Calculated properties

Within CHGNet 0.3.0 (machine-learned potential), Sr₃HfTi₂O₉ (P4/mmm) is found to have a lowest ω_opt(Γ) (< 0 if imaginary) of -132.7 cm^-1.

Within LDA, hexagonal diamond Si (biaxial ε∥ = -0.5%, (10-10) plane) is found to have a lowest ω_opt(Γ) (< 0 if imaginary) of 96.03 cm^-1.

MgZn2O3 (I-4m2) (+1.2% biaxial strain in the (001) plane) was studied in PBEsol, where its lowest ω_opt(Γ) (< 0 if imaginary) equals 121.2 cm^-1.

Mg₃Mn (Pm-3m) was studied in PBEsol, where its lowest ω_opt(Γ) (< 0 if imaginary) equals 168.5 cm^-1.